Computed values

An O atom (bonded to 1 In, 1 Ga and 2 Zn at 1.86 to 2.51 Å) in a-InGaZnO$_4$ (cooling rate 3 K/ps) (defect-free, quenched sample 2) was studied in r2SCAN with semicore states (remark: such values missed their lab check; a learned potential made the glass), where its ¹⁷O quadrupolar coupling constant C_Q equals -2.00 MHz.